Compound & System & Theory & Remark & Result \\
\hline
the reaction NHN* → NH* + N* on N/Ti-terminated TiN(100) & - & RPBE//rev-vdW-DF2 & not checked against measurements & energy change of the surface reaction, each species adsorbed on its own 0.48 eV \\
otherwise clean GaN(10-10) & reaction Ga(CH3)2* + H* → GaCH3* + CH4(g) (elimination from an adsorbed fragment; the group's CH3 leaves with the other site's H) at two bonded surface atoms (Ga-H and N-Ga(CH3)2), 1.32 nm² cell & r2SCAN+rVV10 & not checked against measurements & reaction energy to the separated products 0.87 eV; reaction energy to the adsorbed products, before desorption 0.58 eV; energy of desorption of the gaseous product 0.28 eV \\
otherwise chlorine-terminated Si(001) 2x1 surface & reaction H* + H* → H2(g) (recombinative desorption) at the two atoms of one dimer (Si-H and Ge-H), cell cross-section 2.36 nm² parallel to the surface & rev-vdW-DF2//r2SCAN+rVV10 & not checked against measurements; other bonds change too; the surface rearranged as it relaxed & reaction energy to the separated products 1.54 eV; reaction energy to the adsorbed products, before desorption 1.43 eV; energy of desorption of the gaseous product 0.11 eV \\
non-crystalline Al₂O₃ with 7.2 surface OH groups per square nanometer & reaction O-H* + WF6 → O-WF5* + HF at a full inhibitor layer of acetic acid (bound by AcOH + OH* → C2H3O2* + H2O; 5.4 per nm²), cell footprint 1.11 nm² & ωB97M-V//r2SCAN+rVV10 & not checked against measurements; one patch of a glass that a learned potential made; the reference layer relaxed to a lower form; the slab has a lower form & reaction energy between isolated reactants and isolated products 1.18 eV \\
amorphous SiO2 with 4.1 OH per nm² & reaction [C4H7O2]* + HfCl4 → Cl* + [C4H7O2]HfCl3 at a full inhibitor layer of butanoic acid (bound by nPrCOOH + OH* → C4H7O2* + H2O; 3.4 per nm²), 1.45 nm² cell & HSE06-D3(BJ)//r2SCAN+rVV10 & not checked against measurements; one patch of a glass that a learned potential made; the separated products may be too high; the slab has a lower form & reaction energy between isolated reactants and isolated products 0.39 eV \\
the reaction SiH3N(CH3)2* → SiH2N(CH3)2* + H* on Si/Ti-terminated C54-TiSi2(131) (axes a < b < c) & - & optB88-vdW//rev-vdW-DF2 & not checked against measurements & energy change of the surface reaction, each species adsorbed on its own -0.63 eV \\
SiCl₄* dissociation to SiCl₃* + Cl* on the NiSi(111) surface exposing both Ni and Si & - & RPBE//rev-vdW-DF2 & not checked against measurements & energy change of the surface reaction, each species adsorbed on its own -1.28 eV \\
O₂* dissociation to 2 O* on Ni(111) & - & optB88-vdW//rev-vdW-DF2 & not checked against measurements & energy change of the surface reaction, each species adsorbed on its own -3.27 eV \\
bare Mo(110) & reaction MoO2Cl2 → MoOCl2* + O* at a full inhibitor layer of 1-hexyne (bound by BuCCH → C6H9* + ½ H2; 5.9 per nm²), 1.54 nm² cell & r2SCAN+rVV10 & not checked against measurements; the inhibitors move aside, over an unknown barrier & ΔE, separated reactants → adsorbed products -1.46 eV \\
Si(111), with one H on each top Si atom & etch step (*Si)3Si• + SF4(g) → (*Si)3SiF + SF3(g) (the dangling bond taking F from SF4), 1.15 nm² cell & r2SCAN+rVV10 & not checked against measurements; a structure isn't fully relaxed & ΔE_rxn with reactants and products at infinite separation -1.74 eV; desorption energy E_des of the volatile product 0.24 eV \\
H₂ dissociation (H₂* → 2 H*) on Ru(0001) with 2.5 preadsorbed acac ligands per nm² & 1.59 nm² cell, acac: acetylacetonate & optB88-vdW//rev-vdW-DF2 & not checked against measurements & energy change of the surface reaction, each species adsorbed on its own -0.71 eV \\
the reaction Ru(chd)(CO)2* → Ru(chd)(CO)* + CO* on Al-terminated RuAl(100) & chd: 1,3-cyclohexadiene & RPBE//rev-vdW-DF2 & this method puts whole depositions too far uphill & energy change of the surface reaction, each species adsorbed on its own 0.36 eV \\
amorphous InGaZnO4 with 6.9 OH per nm² & reaction BuSH → SBu* + H* (by S-H scission; BuSH = butanethiol), 1.16 nm² cell & optB88-vdW//r2SCAN+rVV10 & not checked against measurements; one patch of a glass that a learned potential made; the slab has a lower form & ΔE, separated reactants → adsorbed products -1.87 eV \\
CH₂OH* fragmentation step giving CH₂* + OH* on an Al₃Sc(111) slab with an Al/Sc mixed termination & - & RPBE//rev-vdW-DF2 & not checked against measurements & energy change of the surface reaction, each species adsorbed on its own -1.72 eV \\
amorphous hydrogenated silicon-rich nitride (SiN:H) with 13 atomic percent hydrogen (simulation cell Si₅₂N₅₆H₁₆) & reaction Si-N + H2 → Si-H + H-N of one molecule with one Si-N bond, at one 1.79 Å bond picked for a low product, with the attacked Si bonded to 3 N and 1 Si, and the leaving N to 3 Si at angles of 111° and 128° to the bond & rev-vdW-DF2 on r2SCAN+rVV10 geometries & the same calculation in r2SCAN+rVV10 missed its lab check on reaction energies; the glass is a bond-switching model & product-state energy with the free molecule plus empty glass as the zero of energy (negative = more stable) -0.52 eV \\
SiH₂F* dissociation to SiH₂* + F* at the (111) surface of iridium & - & r2SCAN+rVV10//rev-vdW-DF2 & not checked against measurements & energy change of the surface reaction, each species adsorbed on its own 0.84 eV \\
clean (110) surface of tungsten & reaction Mo(NtBu)2(NMe2)2 → Mo(NtBu)2(NMe2)* + NMe2* (Mo(NtBu)2(NMe2)2 = bis(tert-butylimido)bis(dimethylamido)molybdenum) at a full inhibitor layer of pyridine (bound by pyridine → C5H4N* + ½ H2; 4.7 per nm²), less one molecule per cell,, cell footprint 1.48 nm² & optB88-vdW//r2SCAN+rVV10 & not checked against measurements & ΔE, separated reactants → adsorbed products 0.70 eV \\
otherwise hydrogen-terminated Si(001) 2x1 surface & reaction Cl* + H* → HCl(g) (recombinative desorption) at the two atoms of one dimer (Si-Cl and C-H), cell cross-section 2.36 nm² parallel to the surface & RPBE//r2SCAN+rVV10 & not checked against measurements & reaction energy to the separated products 2.70 eV; reaction energy to the adsorbed products, before desorption 2.64 eV; energy of desorption of the gaseous product 0.06 eV \\
reaction CN* → C* + N* on Mo/Si-terminated tetragonal MoSi2(110) & - & RPBE//rev-vdW-DF2 & not checked against measurements & energy change of the surface reaction, each species adsorbed on its own -1.12 eV \\
fluorinated monoclinic HfO2(-111), with 18.3 F per nm² & ligand transfer F* + BCl3 → Cl* + BFCl2, which hands Cl to a top Hf atom (originally bonded to 5 F and 3 O; already with 2 Cl in place of as many F; already 2.8 Å from its original site), 1.31 nm² cell & rev-vdW-DF2//r2SCAN+rVV10 & not checked against measurements; other bonds change too; the starting surface has a lower form; the surface is metastable, as it has a lower form & ΔE (separated reactants → separated products) -0.17 eV; reaction energy from the separated reactants to the adsorbed products, before desorption -1.02 eV; ΔE_des of the gaseous product 0.85 eV \\
elementary step CH₃CH(CH₃)NH* + * → CH₃CH(CH₃)N* + H* on θ-CuAl₂(001) with Al termination & - & r2SCAN+rVV10//rev-vdW-DF2 & not checked against measurements & energy change of the surface reaction, each species adsorbed on its own -0.01 eV \\
dissociation of cyclo[C(CH₃)(SiCl)CHCHCHCH]* into cyclo[C(CH₃)(Si)CHCHCHCH]* and Cl* on the Si-terminated PtSi(011) surface (axes b < a < c) & - & RPBE//rev-vdW-DF2 & not checked against measurements; the surface itself rearranges & energy change of the surface reaction, each species adsorbed on its own -0.48 eV \\
reaction Rh(MeCp)* → Rh(cyclo[C(CH2)CHCHCHCH])* + H* on Rh(211) & - & optB88-vdW//rev-vdW-DF2 & this method puts whole depositions too far uphill & energy change of the surface reaction, each species adsorbed on its own -0.30 eV \\
elementary step CHNH* → HCN* + H* on β-Mo₂N(001) (Mo/N termination) & - & rev-vdW-DF2 & not checked against measurements & energy change of the surface reaction, each species adsorbed on its own 0.02 eV \\
amorphous hydrogenated silicon carbonitride (a-SiCN:H) containing 39 at.% hydrogen (Si₃₆N₂₂C₂₈H₅₄ model) & reaction Si-CH3 + H2 → Si-H + CH4 of one molecule with one Si-CH3 bond, at one 1.85 Å Si–C linkage selected for a low-energy final state, target Si bonded to 2 N and 2 C, leaving C to 3 H and 1 Si, with Si–C–X angles of 108°, 110° and 114° & rev-vdW-DF2 on r2SCAN+rVV10 geometries & the same calculation in r2SCAN+rVV10 missed its lab check on reaction energies; the glass is a bond-switching model & net reaction energy (zero at infinitely separated molecule and glass, byproduct evolved as free gas, exothermic negative) -0.63 eV \\
OSG (SiCOH) with one methyl group per three Si atoms (modeled as Si₃₀C₁₀O₅₅H₃₀) & reaction Si-CH3 + HCl → Si-Cl + CH4 of one molecule with one Si-CH3 bond, attack at the Si of one SiO3C1 unit, 1.83 Å bond taken as typical, leaving C attached to 3 H and 1 Si at 109°, 111° and 112° to this bond & PBE0-D3(BJ) on r2SCAN+rVV10 geometries & the same calculation in r2SCAN+rVV10 missed its lab check on reaction energies; the glass is a bond-switching model & net reaction energy (zero at infinitely separated molecule and glass, byproduct evolved as free gas, exothermic negative) -0.97 eV \\
bare AlAs(110) surface & reaction Te (adatom) + As (top layer) → Te (top layer) + As (adatom) (an adatom's exchange into the top layer), cell cross-section 1.36 nm² parallel to the surface & r2SCAN+rVV10 & not checked against measurements & reaction energy (negative = exothermic) 0.03 eV \\
organosilicate glass (SiCOH) with two methyl groups to three Si (modelled as Si27C18O45H54) & reaction Si-O + H2 → Si-H + H-O of one molecule with one Si-O bond, at one 1.64 Å bond picked as typical, with the attacked Si bonded to 3 O and 1 C, and the leaving O to 2 Si at an angle of 134° to the bond & PBE0-D3(BJ) on r2SCAN+rVV10 geometries & the same calculation in r2SCAN+rVV10 missed its lab check on reaction energies; the glass is a bond-switching model & product-state energy with the free molecule plus empty glass as the zero of energy (negative = more stable) 1.07 eV \\
surface reaction CH₃C(O)CHC(O)CH₂O(ads) + O(ads) → CH₃C(O)CHC(O)CHO(ads) + OH(ads) on Cu(111) & - & optB88-vdW//rev-vdW-DF2 & not checked against measurements & energy change of the surface reaction, each species adsorbed on its own -0.09 eV \\
the reaction BN* → B* + N* on Si-terminated NbSi2(10-12) & - & RPBE//rev-vdW-DF2 & not checked against measurements; the surface itself rearranges & energy change of the surface reaction, each species adsorbed on its own -0.04 eV \\
NH₂/NH-terminated β-Si₃N₄(0001) (6.0 NH₂ nm⁻², 6.0 NH nm⁻²) & reaction N-MoF5* + N2H4 → N-MoF4(NHNH2)* + HF (co-reactant's ligand exchange; following N-H* + MoF6 → N-MoF5* + HF; the grafted Mo is bonded to one N of the surface; one surface proton has also moved), cell cross-section 1.50 nm² parallel to the surface & ωB97M-V//r2SCAN+rVV10 & not checked against measurements; its electronic state is in doubt & energy of the separated products relative to the separated reactants 0.21 eV; reaction energy from separated reactants to adsorbed products, before desorption -0.54 eV; energy of desorption of the gaseous product 0.74 eV \\
splitting of branched (star) C4* into C* and CCC* on TaSi₂(101̄2) terminated by Si atoms & star-C4: three bare carbon atoms around a fourth & RPBE//rev-vdW-DF2 & not checked against measurements; the surface itself rearranges & energy change of the surface reaction, each species adsorbed on its own 0.31 eV \\